Computed values

Within r2SCAN, Ir1 Ni1 Ru1 V1 (space group Pmmm, orthorhombic) is found to have a mean interband ε″ (800–2500 nm) of 65.
Within r2SCAN, Hf2GeSi (space group Amm2) is found to have a mean interband ε″ (800–2500 nm) of 39.